A W$_{\mathrm{Ta}}$ center in LaTa$_3$O$_9$ [Pnma] (4a site at (0, 0, 0)) was studied in r2SCAN with HSE06 band edges (remark: further charges may be stable), where its (+/0) thermodynamic transition level above the valence band edge equals 3.27 eV, its (+/0) thermodynamic transition level below the conduction band edge equals 1.02 eV, its (0/−) thermodynamic transition level above the valence band edge equals 3.63 eV, its (0/−) thermodynamic transition level below the conduction band edge equals 0.66 eV, its (−/2−) thermodynamic transition level above the valence band edge equals 4.09 eV and its (−/2−) thermodynamic transition level below the conduction band edge equals 0.21 eV.

Within r2SCAN+rVV10, cubic Ge (110) deposited on tetragonal MgAs$_4$ (100) is found to have an interfacial dipole of 0.24 eV.

NaCuCl$_4$ [P2$_1$/c] was studied in r2SCAN+rVV10 shifted to the HSE06 gap, where its α$_{dir}$(589 nm) equals 27 per μm.

Within r2SCAN with HSE06 band edges, Mn on Sn's site in ilmenite-type MgSnO3 [R-3] (in the growth that favours it most) is found to have a formation energy (E$_F$ = E$_g$/2) of 0.53 eV.

Sc$_4$Pt$_2$ZnGa [R-3m] was studied in DFT (r2SCAN), where its electric field gradient (EFG) V$_{zz}$ at platinum nuclei equals -0.01 ×10²¹ V/m².

Fe on Sb's site in Sb2Se3 [C2/m] (site 4i at 0.3 0 0.86) was studied in hybrid DFT (HSE06), where its (0/−) thermodynamic transition level above the valence band edge equals 0.01 eV and its (0/−) thermodynamic transition level below the conduction band edge equals 0.82 eV.

A Cu$_{\mathrm{i}}$ center in TeO$_3$ [R-3c] was studied in r2SCAN with HSE06 band edges (remark: further charges may be stable), where its classical barrier for nonradiative electron capture in the +3 charge state equals 0.19 eV and its peak emission energy E$_{em}$ for electron capture at charge +3 (if radiative) equals 0.78 eV.

Sc$_3$Ti [P6$_3$/mmc] was studied in DFT (r2SCAN), where its number of electrons outside the atoms per formula unit equals 0.06.

Within DFT (r2SCAN), Mg$_2$Ir$_2$Si [P4/mbm] is found to have a magnitude of the Ir quadrupole coupling constant of 210 MHz and a highest-frequency Ir NQR line of 105 MHz.

An Al$_{\mathrm{Ti}}$ center in Sr$_5$Ti$_2$N$_6$ [C2/c] (under the most favorable growth conditions for the defect) was studied in r2SCAN with HSE06 band edges, where its formation energy (E$_F$ = E$_g$/2) equals 0.58 eV.

CaFePdAs2 [I-4m2] was studied in r2SCAN + SOC, where its orbital contribution to the Fe magnetic moment with spins oriented along the c axis equals 0.056 μ_B and its Fe orbital moment for magnetization along [1 −1 0] equals 0.072 μ_B.

Within r2SCAN+U, AgFeO$_4$ [P-1] is found to have a ∂E$_g$/∂p of 4.9 meV/GPa, a computed slope of E$_g$ versus the natural logarithm of volume of -0.34 eV, a computed slope of the minimum direct gap vs. ln(V/V$_0$) of 0.08 eV, a log-log slope of magnetic moment versus volume of 0.24 and a modulus of hydrostatic compression of 69.1 GPa.

Within hybrid DFT (HSE06), interstitial H in PtS2 [R-3m] is found to have a (+/0) thermodynamic transition level above the valence band edge of 1.44 eV, a (+/0) thermodynamic transition level below the conduction band edge of 0.64 eV, a (0/−) thermodynamic transition level above the valence band edge of 1.60 eV and a (0/−) thermodynamic transition level below the conduction band edge of 0.48 eV.

NiSe$_5$ [Cmmm] was studied in r2SCAN + SOC, where its Ni orbital moment for magnetization along the b axis equals 0.053 μ_B.

A Cl$_{\mathrm{O}}$ center in Ca$_4$Nb$_2$O$_9$ [P2$_1$/c] (4e site at (0.17, 0.17, 0.55), most favorable growth conditions for the defect) was studied in r2SCAN with HSE06 band edges (remark: further charges may be stable), where its formation energy (E$_F$ = E$_g$/2) equals 0.13 eV.

Within r2SCAN+rVV10, K2BaHgSb2 [Pmc21] is found to have a magnitude of the Hg quadrupole coupling constant of 142 MHz and a highest-frequency Hg NQR line of 75.8 MHz.

a Ti$_2$In$_5$/InGaAs$_2$ (001) stack was studied in r2SCAN with HSE06 band edges (remark: this method failed its lab check), where its electron injection barrier equals -0.14 eV.

NiPt$_3$Zn$_2$ [P4/mmm] was studied in r2SCAN + SOC, where its orbital contribution to the Ni magnetic moment with spins oriented along the c axis equals -0.001 μ_B and its orbital contribution to the Ni magnetic moment with spins oriented along the a axis equals 0.045 μ_B.

Within DFT (r2SCAN), the 193Ir Mössbauer spectrum of LaIrAuSn2 [P21/m] is found to have a quadrupole splitting (QS) at the Ir site of 0.14 mm/s, an electric field gradient (EFG) V$_{zz}$ at iridium nuclei of 0.87 ×10²¹ V/m² and a η$_Q$(Ir) of 0.31.

Within r2SCAN+U, CuNi$_2$IrO$_6$ [R3] is found to have a u$_{rms}$,∥c(Cu, 298 K) of 0.072 angstrom, an rms displacement of Cu perpendicular to c at 298 K of 0.065 angstrom, a u$_{rms}$,∥c(Ni, 298 K) of 0.066 angstrom, an rms displacement of Ni perpendicular to c at 298 K of 0.062 angstrom, a u$_{rms}$,∥c(Ir, 298 K) of 0.053 angstrom and an rms displacement of Ir perpendicular to c at 298 K of 0.051 angstrom.

Within r2SCAN + SOC, YZnGe [P63/mmc] (remark: The undoped crystal's own electrons and holes change the coefficient by 10 μV/K or more up to 10²¹ per cm³ at 300 K, up to 10²¹ at 600 K and up to 10²¹ at 900 K, and the second set's often at heavier doping and lower temperature too. Those values, of which some even have their sign reversed, hang on the overlap, and on giving electrons and holes the same relaxation time. r2SCAN can close a real gap. HSE06 gives these bands no gap) is found to have a S (undoped, 300 K) of -8 μV/K.

Within r2SCAN + SOC, Fe$_4$Ni$_5$ [I4/mmm] is found to have a magneto-crystalline anisotropy energy density K$_{MCA}$ of 0.60 MJ/m³, a magnetocrystalline energy of 0.042 meV per magnetic atom, an anisotropy field of 0.83 T, a dimensionless magnetic hardness (κ) of 0.48 and a theoretical (BH)_max of 652 kJ/m³.

Conduction electrons in SnNb$_2$O$_6$ [C2/c] was studied in HSE06 + SOC, where its max. power factor/τ (T = 900 K) equals 28 ×10¹⁰ W/(m K² s).

Within DFT (r2SCAN), WNiRhPt3 [Cmcm] is found to have an electric field gradient (EFG) V$_{zz}$ at rhodium nuclei of -2.40 ×10²¹ V/m².

Ag$_2$PtF$_8$ [C2/m] was studied in DFT (r2SCAN), where its AFM ordering temperature (T$_N$) equals 22 K.

Within DFT (PBEsol), CsCl-type GdAg [Pm-3m] is found to have a plasma energy ħω_p per spin of 2.9 eV, a density of states at the Fermi level per spin of 0.36 per eV per atom, an electron–phonon coupling constant λ for each spin channel of 0.30 and a λ$_{tr}$ (each spin) of 0.33.

A neutral Mg vacancy in Mg6Ir2Pd [P-3m1] (site 2d at 1/3 2/3 0.43, Mg-rich) was studied in DFT (r2SCAN), where its ΔE$_f$ without atomic relaxation equals 1.97 eV.

amorphous Sr0.7Hf0.3O1.3 on GaN was studied in DFT (r2SCAN) (remark: a learned potential made the glass), where its volumetric mass density of the gate dielectric equals 5.565 g/cm3 and its electronic dielectric constant of the gate insulator equals 3.302.

Within DFT (r2SCAN), Ba$_6$Ag$_5$Au [Cmmm] is found to have an electric field gradient (EFG) V$_{zz}$ at gold nuclei of 1.21 ×10²¹ V/m², a η$_Q$(Au) of 0.66, a magnitude of the Au quadrupole coupling constant of 16.0 MHz and a highest-frequency Au NQR line of 8.57 MHz.

Within r2SCAN + SOC, Ba$_2$V(BO$_3$)$_2$ [C2/m] is found to have an orbital moment μ$_L$ of V for spins parallel to [0.36 0.12 1] of -0.025 μ_B and an orbital moment μ$_L$ of V for spins parallel to [−0.59 1 −0.04] of -0.026 μ_B.

Within DFT (r2SCAN), Sr$_2$AuGa$_7$ [P-4m2] is found to have an electric field gradient (EFG) V$_{zz}$ at gold nuclei of -12.8 ×10²¹ V/m² and a η$_Q$(Au) of 0.00.

CaRuIrGa$_2$ [P4/nmm] was studied in DFT (r2SCAN), where its electric field gradient (EFG) V$_{zz}$ at ruthenium nuclei equals 1.31 ×10²¹ V/m².